loss of one H atom from adsorbed NH3 to the Rh(111) surface, leaving NH2* and H*, at a fluorine precoverage of 11.9 atoms per nm², lateral cell area: 1.01 nm² / rev-vdW-DF2 (remark: this method missed its lab check on clean surfaces' barriers) / activation barrier from the adsorbed reactant 2.64 eV / energy of the transition state less that on the clean surface, both relative to the gas 0.06 eV
low-density amorphous InGaZnO4 (5.24 g/cm³), O atom (of those within 4 Å) whose 1s level changes most at an O vacancy (charge 0) / HSE06 ΔSCF on r2SCAN geometries (remark: not checked against measurements; a learned potential made the glass; some sites aren't minima in HSE06; some sites include a lasting rearrangement of the glass) / core-level O 1s binding-energy shift (relative to its element's mean in the defect-free film, mean over 33 sites) 0.05 eV / core-level O 1s binding-energy shift (relative to its element's mean in the defect-free film, lowest of 33 sites) -0.81 eV / core-level O 1s binding-energy shift (relative to its element's mean in the defect-free film, highest of 33 sites) 0.95 eV / scatter (1σ) of the core-level O 1s binding-energy shift (over 33 sites) 0.46 eV
wurtzite gallium(III) nitride (P6_3mc, hexagonal), Al incorporated on the Ga sublattice paired with Mn incorporated on the Ga sublattice, charge 0, spin 2, about Cs symmetry, nucleus: Ga with 4 N at 1.94 to 1.95 Å, 3.2 Å from the atom with the most spin, mean of 2 alike / DFT-HSE06 (remark: the sign means little, as η is near 1) / quadrupole coupling eQVzz/h of ⁶⁹Ga -3.22 MHz / field-gradient asymmetry η 0.91
a single Pd adatom at an A step (with a square microfacet) of Ni(111) / RPBE (remark: the same calculation in r2SCAN+rVV10 missed its lab check on barriers) / hopping barrier on the upper terrace 0.070 eV / hopping barrier along the step's foot 0.336 eV / barrier for descending the step by a hop, from its upper edge 0.587 eV / Ehrlich-Schwoebel barrier by a hop (descent saddle less terrace saddle) 0.478 eV / barrier for descending the step by exchange, from its upper edge 0.465 eV / Ehrlich-Schwoebel barrier by exchange (descent saddle less terrace saddle) 0.356 eV
isolated slab with 8 metal-atom layers built from bulk ferroelectric Pca21 Hf0.5Zr0.5O2 in the (001) orientation, alternating hafnium and zirconium planes, polar c axis, 2 H2O taken up for every 26 Å² of each face, faces designated by the polarization as cut / one-shot HSE06 on r2SCAN+rVV10 orbitals and geometries (remark: the same calculation in r2SCAN+rVV10 missed its lab check; the film left that phase as it relaxed, and what it became depends on the search; rough, as the bare film leaves this phase) / energy change from the bare film (per H2O taken up, negative if favorable) -1.208 eV
a bilayer of HfSSe (Se-Hf-S from the bottom) on HfS2 in AbC AcB stacking, sites lettered from the bottom, anions in capitals, strained to a common lattice / rev-vdW-DF2 (remark: not checked against measurements; sensitive to the choice of valence shells) / interlayer spacing between the facing atomic planes 3.069 Å
reconstructed m-HfO2(001) (initially bare) with 0.9 per nm² of O→2 Cl substitutions, recoil ejection of HfCl from the surface, HfCl given 20.65 eV along the outward surface normal as one unit, bound by 4 Hf-O bonds, Hf 1.77 Å beneath the top atom, 1.06 nm² cell, T = 0 K, one MD run, leaving fragment counted as the kicked atoms and any ligands that stayed on them, without those that detached / r2SCAN molecular dynamics (remark: may be off, as the trajectory didn't conserve energy well) / kinetic energy of the departing fragment along the normal (at 13.51 fs) 18.53 eV / kinetic energy of the departing fragment along the normal (at 26.5 fs) 15.57 eV / kinetic energy of the departing fragment along the normal (at 39.99 fs) 12.68 eV / kinetic energy of the departing fragment along the normal (at 53.78 fs) 10.06 eV / kinetic energy of the departing fragment along the normal (at 73.38 fs) 7.08 eV / kinetic energy of the departing fragment along the normal (at 93.4 fs) 5.61 eV
orthorhombic dimolybdenum carbide (Mo2C) (Pbcn, orthorhombic), F interstitial, most stable configuration, F chemical potential from HF (reactant) and H2 (product) / r2SCAN+rVV10 on rescaled r2SCAN geometries (remark: not checked against measurements) / solution energy (without zero-point energy) 3.08 eV / solution energy (with zero-point energy from r2SCAN) 3.02 eV
protolysis reaction RuCl4(g) + HN(CH3)2(g) → Ru(N(CH3)2)Cl3(g) + HCl(g) / transition-state theory with Eckart tunneling on CCSD(T)//ωB97X-D3(BJ) (remark: the same calculation in ωB97M-V missed its lab check on rates; a ground state's spin is unsure; its basis overbinds saddles with such heavy atoms, so the barrier is probably too low) / log10 of the rate constant in cm³ molecule⁻¹ s⁻¹ (100 °C, high-pressure limit) -14.9 / log10 of the rate constant in cm³ molecule⁻¹ s⁻¹ (200 °C, high-pressure limit) -14.7 / log10 of the rate constant in cm³ molecule⁻¹ s⁻¹ (300 °C, high-pressure limit) -14.6 / log10 of the rate constant in cm³ molecule⁻¹ s⁻¹ (400 °C, high-pressure limit) -14.4
dried amorphous SiO2, with strained, exposed Si and 1.4 free OH per nm², surface Si atom (bonded to 4 O, and to N of the adsorbate; 1.0 Å below the adsorbate-free surface's top heavy atom) beside intact adsorbed Sn(NMe2)4, coverage 0.69 per nm² / r2SCAN on r2SCAN+rVV10 geometries (remark: one small patch, and a learned potential made the glass; the surface is metastable, as it has a lower form) / Bader charge of Si (ground state) 3.19 e / Bader charge of Si (with the core hole, counting its charge) 3.23 e
gaseous IrO3, 10 Pa in a N2 background of 100 Pa / unimolecular rate theory on CCSD(T)//PBE0-D3(BJ) (remark: the same calculation in ωB97M-V missed its lab check on main-group rates; the program warned about an electronic state) / log10 of an upper bound on the total one-step unimolecular decomposition rate in s⁻¹ (100 °C) -43.7 / log10 of an upper bound on the total one-step unimolecular decomposition rate in s⁻¹ (200 °C) -31.8 / log10 of an upper bound on the total one-step unimolecular decomposition rate in s⁻¹ (300 °C) -24.2 / log10 of an upper bound on the total one-step unimolecular decomposition rate in s⁻¹ (400 °C) -18.8
polar orthorhombic Hf0.5Zr0.5O2 (space group Pca2_1) with 6.25% of the cations replaced by Sc and 3.12% of the anions replaced by H, 0 GPa, Hf15Zr15Sc2O62H2 quasirandom supercell, single configuration, single domain, 1-axis on the long axis, 3-axis on the polarization vector as defined from cubic fluorite / r2SCAN+rVV10 (remark: not checked against measurements) / piezoelectric constant e33 -1.35 C/m² / piezoelectric constant e31 -1.46 C/m² / piezoelectric constant e32 -1.58 C/m² / piezoelectric constant e15 -0.23 C/m² / piezoelectric constant e24 0.60 C/m²